Computed values

AgInSTe in I2_12_12_1 by revTPSS (remark: doubtful: it includes the strain energy of another functional's geometry) => energy of mixing from AgInTe2 and AgInS2 in the I-42d structure 24.60 meV/atom